First-principles data

Calculations on the etch step *OH + *OH → *O + H2O(g) (H2O forming from OH and a neighbouring OH; once the site has reacted with 2 HBr) on clean alpha-Al2O3 (1-102) (computational cell spanning 1.22 nm² in the surface plane) with RPBE//r²SCAN+rVV10 (remark: not checked against measurements; the initial surface may have a lower form) yield a reaction barrier height of 1.27 eV and a reverse barrier from the adsorbed products of 0.11 eV. Calculations on the etch step Cl2(g) → Cl (held as an anion, near the surface but with no covalent bond to it) + Cl (on the site's neighbour Ge and the site's own Si), with the surface's Ge-Si (the named bond) parted (the first reaction of Cl2 near the Si-Ge dimer bond of (*Ge)2(*GeCl)SiCl) on Si0.5Ge0.5(100)-(2×1), with one Cl on each dimer atom (near the site: one Ge that starts bonded to Cl at 2.16, Si at 2.40, Si at 2.41 and Si at 2.46 Å, 1.22 nm² cell) with r²SCAN+rVV10 (remark: this method missed its lab check on barriers; another bond may react more easily; one random arrangement of the alloy) yield an activation energy from the adsorbed state of 0.55 eV, an E(TS) − E(separated reactants) of 0.34 eV, a reverse barrier height of 0.61 eV and a ΔE‡_overall (maximum of Ej − Ei with state j after state i) of 0.55 eV. With ωB97M-V//r²SCAN+rVV10, we obtain for the ligand transfer F* + Sn(CH3)4 → CH3* + SnF(CH3)3, which hands CH3 to a top Si atom (originally bonded to 3 O and 1 F) on α-cristobalite SiO2(101) slab with a surface concentration of 4.9 F atoms per nm² (simulation cell with a 1.63 nm² cross-section parallel to the surface) (remark: r2SCAN+rVV10 missed its lab check on barriers) an activation energy from the adsorbed state of 1.83 eV, an energy of the transition state relative to the isolated reactants of 1.40 eV, a reverse barrier from the adsorbed products of 1.72 eV and an overall activation barrier including product desorption (maximum energy increase from any state to a subsequent one) of 1.83 eV. With rev-vdW-DF2//r²SCAN+rVV10, we obtain for the etch step (*Ge)(*GeH)2GeH + HF(g) + H2O(g) → (*GeH)2GeHF + *GeH + H2O(g) (HF breaking the Ge-Ge back bond, with H2O as the proton's relay) on Ge(110):H (1 H per top Ge) (computational cell spanning 1.36 nm² in the surface plane) (remark: r2SCAN+rVV10 missed its lab check on barriers) an activation energy from the adsorbed state of 1.49 eV, an E(TS) − E(separated reactants) of 0.83 eV, a reverse barrier from the adsorbed products of 0.71 eV and an overall Ea (max. rise from any state to a later one, incl. desorption) of 1.49 eV. With RPBE//r²SCAN+rVV10, we obtain for the reaction H2 → H* + H* (dissociative adsorption) on clean Ni(111) (cell cross-section 0.83 nm² parallel to the surface) (remark: r2SCAN+rVV10 missed its lab check on barriers) an activation energy from the adsorbed state of 0.09 eV, an apparent activation energy (TS relative to the separated reactants) of 0.12 eV, an activation energy of the reverse reaction of 0.87 eV and an overall barrier height, largest energy difference between any state and a later, higher one of 0.12 eV. With HSE06-D3(BJ)//r²SCAN+rVV10 with a CCSD(T) cluster correction, we obtain for the etch step (*Si)3SiCl + NH3(g) → (*Si)3Si(NH2) + HCl(g) (NH3 replacing Cl) on Si(111), with one Cl on each top Si atom (1.15 nm² cell) (remark: r2SCAN+rVV10 missed its lab check on barriers) an activation energy from the adsorbed state of 1.10 eV, an E(TS) − E(separated reactants) of 0.98 eV, a reverse barrier from the adsorbed products of 0.81 eV and an overall Ea (max. rise from any state to a later one, incl. desorption) of 1.10 eV. With r²SCAN+rVV10, we obtain for the reaction Ti-O + NH3 → Ti-NH2 + H-O of one molecule with one Ti-O bond in TiSi2O6 with an amorphous structure (one bond chosen as representative, 1.93 Å long, coordination 5 O at the attacked Ti and 3 Ti at the leaving O, angles to the bond at that O 92° and 128°) (remark: barely checked against measurements; a learned potential made the glass; other bonds change too; probably about 0.2 eV too low, to judge by coupled cluster on molecules; the search is unsure in glasses with a metal; includes the molecule's move from another atom, where it may react more easily) an E_act with respect to the molecule's most favorable state next to the bond of 2.19 eV. With RPBE//r²SCAN+rVV10, we obtain for the reaction Ti(NMe2)4 → Ti(NMe2)3* + NMe2* (dissociative adsorption) on bare Co(0001) (0.84 nm² cell) (remark: r2SCAN+rVV10 missed its lab check on barriers; crowded by its periodic images) an activation energy from the adsorbed state of 0.27 eV, an apparent activation energy (TS relative to the separated reactants) of 1.73 eV, an activation energy of the reverse reaction of 0.24 eV and an overall barrier height, largest energy difference between any state and a later, higher one of 1.73 eV. With RPBE//r²SCAN+rVV10, we obtain for the reaction O-AlMe2* + H2O → O-AlMe(OH)* + CH4 (co-reactant's ligand exchange; following O-H* + AlMe3 → O-AlMe2* + CH4; the grafted Al is bonded to two O and one OH of the surface) on monoclinic HfO2(001) bearing 7.6 bridging OH per nm² (hydroxylated) (calculated in a cell of 1.06 square nanometers) (remark: r2SCAN+rVV10 missed its lab check on barriers; the barrier may be largely the molecule's release from another site) an Ea as the largest rise from a minimum to a saddle point of 1.11 eV, a ΔE‡ relative to separated reactants of 0.74 eV and an Ea,rev, largest minimum-to-saddle rise of 2.07 eV. With HSE06-D3(BJ)//r²SCAN+rVV10, we obtain for the ligand transfer Cl* + CH3COOH → CH3COO* + HCl, which hands CH3COO to a top Mg atom (originally bonded to 5 Cl) on MgCl2(10-14) (1.56 nm² cell) (remark: r2SCAN+rVV10 missed its lab check on barriers) an activation energy from the adsorbed state of 0.87 eV, an energy of the transition state relative to the isolated reactants of -0.25 eV, a reverse barrier from the adsorbed products of 0.01 eV and an overall activation barrier including product desorption (maximum energy increase from any state to a subsequent one) of 1.17 eV. Calculations on the reaction B-O + CH3OH → B-OCH3 + H-O of one molecule with one B-O bond in borophosphosilicate glass with three B and two P to 14 Si (modelled as Si28B6P4O75) (at the bond with the lowest transition state found) with r²SCAN+rVV10 (remark: barely checked against measurements; the glass is a bond-switching model; probably about 0.2 eV too low, to judge by coupled cluster on molecules) yield an E_act with respect to the molecule's most favorable state next to the bond of 0.98 eV. Calculations on the reaction Al(CH3)3(g) + H* → Al(CH3)2* + CH4(g) (exchange with a surface group; the molecule's C atom bonds to the surface group's H atom, and the rest of the molecule stays on the surface) at a surface N atom on InN(000-1) surface with hydrogen adatoms (H coverage of 3/4 monolayer, surface supercell of 1.30 nm²) with HSE06-D3(BJ)//r²SCAN+rVV10 (remark: not checked against measurements) yield an activation energy from the adsorbed state of 1.64 eV, an apparent activation energy (TS relative to the separated reactants) of -0.98 eV and a reverse barrier from the adsorbed products of 0.52 eV. With rev-vdW-DF2//r²SCAN+rVV10, we obtain for the etch step (*N)2(*NH)SiF + HCl(g) → (*N)(*NH)SiClF + *NH (HCl breaking the Si-N back bond (to *N)) on amorphous Si3N4 surface with 4.3 F/nm² and 4.3 NH/nm² (at the Si atom initially bonded to one F (1.59 Å) and three N (1.69, 1.80, 1.84 Å), 1.80 Å bond cleaved, 1.16 nm² surface cell) (remark: r2SCAN+rVV10 missed its lab check on barriers; its edge-sharing tetrahedra may be unusually reactive; one patch of a glass that a learned potential made; one site of one small amorphous model; the surface is metastable, as it has a lower form) an activation energy from the adsorbed state of 1.12 eV and an E(TS) − E(separated reactants) of 0.73 eV. With HSE06-D3(BJ)//r²SCAN+rVV10, we obtain for the reaction Cl* + H* → HCl(g) (recombinative desorption) at two top atoms that face each other across a trough (Al-Cl and N-H) on otherwise adsorbate-free AlN(10-10) (calculated in a cell of 1.23 square nanometers) (remark: r2SCAN+rVV10 missed its lab check on barriers; no saddle was found) an activation energy Ea of 3.34 eV. Calculations on the etch step (*C)3CH + CH3(g) → (*C)3C• + CH4(g) (CH3• taking H) on H-terminated diamond(111) with a single H on every uppermost C atom (computational cell spanning 0.88 nm² in the surface plane) with HSE06-D3(BJ)//r²SCAN+rVV10 with a ωB97M-V cluster correction (remark: r2SCAN+rVV10 missed its lab check on barriers; semilocal DFT tends to lower or remove radicals' barriers) yield an activation energy from the adsorbed state of 0.54 eV, an E(TS) − E(separated reactants) of 0.43 eV and a reverse barrier from the adsorbed products of 0.80 eV. Calculations on the reaction Te (adatom) + Sb (top layer) → Te (top layer) + Sb (adatom) (an adatom's exchange into the top layer) on clean GaSb(110) (1.58 nm² cell) with r²SCAN+rVV10 (remark: not checked against measurements) yield a forward activation energy of 0.69 eV and an activation energy of the reverse reaction of 0.96 eV.